Computed values

r2SCAN+rVV10 run on ScAl3(100)/LaS(100) interface finished: work of separation = 1.87 J/m², shortest distance across = 2.68 Å, contact potential = 1.73 eV
r2SCAN+rVV10 run on PtSi(011)/Ni2Si(100) interface finished: work of separation = 3.13 J/m², shortest distance across = 2.20 Å, contact potential = 0.451 eV
r2SCAN+rVV10 run on Fm-3m Al(100) on C2/m Al2O3(100) (remark: this method failed a lab check: work of separation) finished: work of separation = 0.347 J/m²
r2SCAN+rVV10 run on Ar(110)/BeSe(110) interface finished: work of separation = 0.115 J/m², shortest distance across = 3.50 Å, interface dipole = -0.213 eV
r2SCAN+rVV10 run on SrMoO4(101)/Bi2O2Se(112) interface finished: work of separation = 0.731 J/m², shortest distance across = 2.47 Å, interface dipole = -0.822 eV
r2SCAN+rVV10 run on SrS(100)/MgO(100) interface finished: work of separation = 0.404 J/m², shortest distance across = 2.92 Å, interface dipole = -0.385 eV
r2SCAN+rVV10 run on NaBr(100)/Ba5Nb4O15(0001) interface finished: work of separation = 0.433 J/m², shortest distance across = 2.21 Å, interface dipole = 1.33 eV
r2SCAN+rVV10 run on I-42d CdGeAs2(110) on I-42d CdSiAs2(110) finished: work of separation = 1.48 J/m², shortest distance across = 2.35 Å, interface dipole = -0.00512 eV
r2SCAN+rVV10 run on Pt(100)/Pt3Ge2(001) interface, coincidence cell 2 finished: work of separation = 3.53 J/m², shortest distance across = 2.41 Å, contact potential = 0.882 eV
r2SCAN+rVV10 run on SrCl2(111)/CsICl2(01-12) interface, coincidence cell 2 finished: work of separation = 0.198 J/m², shortest distance across = 3.06 Å, interface dipole = 0.339 eV
r2SCAN+rVV10 run on Pnma SrRuO3(100) on Fd-3m Mg2GeO4(110) (remark: this method failed a lab check: work of separation) finished: work of separation = 3.11 J/m²
r2SCAN+rVV10 run on IrO2(110)/Be(10-11) interface, coincidence cell 4 finished: work of separation = 3.86 J/m², shortest distance across = 1.54 Å, contact potential = 0.894 eV
r2SCAN+rVV10 run on Pd(100)/KMgF3(100) interface (remark: this method failed a lab check: work of separation) finished: work of separation = 0.717 J/m²
r2SCAN+rVV10 run on two-layer CrPSe3 (remark: this method failed a lab check: work of separation) finished: work of separation = 0.308 J/m²
r2SCAN+rVV10 run on Ag2ZnSnS4(001)/cubic LaAlO3(100) interface finished: work of separation = 0.900 J/m², shortest distance across = 2.41 Å, interface dipole = -0.115 eV
r2SCAN+rVV10 run on P63mc AlN(10-10) on Cmcm SnSe(010) finished: work of separation = 1.03 J/m², shortest distance across = 2.24 Å, interface dipole = 0.107 eV